First-principles data

We ran rev-vdW-DF2//r2SCAN+rVV10 on HfI4 adsorbed on a-HfO2 slab with 6.7 surface OH per nm² (cell footprint 1.19 nm²) (remark: not checked against measurements; one patch of a glass that a learned potential made) and found that its energy of molecular adsorption, with negative values meaning bound is -2.40 eV.